SrAcTl2 in Fm-3m, cubic | r²SCAN | average energy of a set of vacancies: 0.90 eV
ScGeSi in Cmcm | r²SCAN | average energy of a set of vacancies: 1.66 eV
Ti2MoSi6 in C222, orthorhombic | r²SCAN | average energy of a set of vacancies: 2.38 eV
Dy2CuAl3 in R-3m | r²SCAN | average energy of a set of vacancies: 1.72 eV